HSE06-D3(BJ)//r2SCAN+rVV10 predicts that the reaction Zr(OCH3)2* + 2 F* → Zr vacancy + ZrF2(OCH3)2(g) at a top Zr atom (originally bonded to 6 F; already out on the surface, 6.4 Å from its lattice site) on F-terminated m-ZrO₂(1̄11) (18.0 F nm⁻²) (in a rebuilt form of the surface, 1.33 nm² cell) (remark: not checked against measurements; includes a rearrangement of the surface; the surface has many rebuilt forms, and lower ones may exist; the surface is metastable, as it has a lower form) has an energy to desorb the etch product of 2.95 eV. HSE06-D3(BJ)//r2SCAN+rVV10 predicts that the reaction Ga(HCOO)* + 2 F* → GaF2(HCOO)(g) at the added Ga atom (originally bonded to 6 F) on (011̄2) GaF₃ with one additional GaF₃ unit (2.01 nm² cell) (remark: not checked against measurements; a state may be metastable) has an energy to desorb the etch product of 2.71 eV. r2SCAN+rVV10 predicts that the reaction ZrBr3* + F* → ZrFBr3(g) at the added Zr atom (originally bonded to 6 F) on β-ZrF₄(100) bearing one additional ZrF₄ unit (1.54 nm² cell) (remark: not checked against measurements; a state may be metastable) has an energy to desorb the etch product of 1.77 eV. ωB97M-V//r2SCAN+rVV10 predicts that the reaction Al(CF3COO)2* + F* → Al vacancy + AlF(CF3COO)2(g) at a top Al atom (originally bonded to 5 F) on α-AlF₃(011̄2) at the pentacoordinated surface site (1.92 nm² cell) (remark: not checked against measurements; a state may be metastable) has an energy to desorb the etch product of 6.30 eV. r2SCAN+rVV10 predicts that the reaction Sc(OiPr)2* + F* → Sc vacancy + ScF(OiPr)2(g) at a top Sc atom (originally bonded to 5 F) on ScF₃(100) at its fivefold site (1.62 nm² cell) (remark: not checked against measurements; a state may be metastable; includes a rearrangement of the surface; the vacancy's form may be peculiar to r2SCAN+rVV10) has an energy to desorb the etch product of 5.76 eV. HSE06-D3(BJ)//r2SCAN+rVV10 predicts that the reaction Mg(SCH3)* + F* → Mg vacancy + MgF(SCH3)(g) at a top Mg atom (originally bonded to 5 F) on (110) MgF₂ (1.58 nm² cell) (remark: not checked against measurements) has an energy to desorb the etch product of 5.43 eV.